DFT results

| crystal | space group | functional | RMS Fermi velocity vF,rms [10⁵ m/s] | plasma energy along the a direction [eV] | plasma frequency along the b axis [eV] | unscreened plasma frequency along c [eV] |
|---|---|---|---|---|---|---|
| rhombohedral Ni₃Ir₂ | R3̄m, rhombohedral | r2SCAN meta-GGA | 4.36 | 6.95 | 6.95 | 4.95 |
| rhombohedral Rh₄Ga₃Si | R3, rhombohedral | r2SCAN meta-GGA | 3.85 | 3.81 | 3.81 | 3.85 |
| cubic TiRh₄In₃ | Im3̄m, cubic | r2SCAN meta-GGA | 4.53 | 3.82 | 3.82 | 3.82 |
| tetragonal TaRh | P4/mmm, tetragonal | r2SCAN meta-GGA | 6.90 | 7.41 | 7.41 | 7.60 |
| hexagonal Ta₂Ni₃Ge | P6₃/mmc, hexagonal | r2SCAN meta-GGA | 3.19 | 2.80 | 2.80 | 3.89 |
| orthorhombic TiCoSi | Pnma, orthorhombic | r2SCAN meta-GGA | 1.71 | 1.58 | 1.67 | 1.68 |
| tetragonal Fe₄CoAl₅ | P4/mmm, tetragonal | r2SCAN meta-GGA | 4.12 | 2.85 | 2.85 | 2.64 |
| B2 ScRh | Pm3̄m, cubic | r2SCAN meta-GGA | 6.99 | 4.55 | 4.55 | 4.55 |